First-principles data

When a 2D sheet of TaSeS (space group R3m) (3 layers) is calculated with PBE+D3(BJ), the cleavage energy is 0.57 J m-2.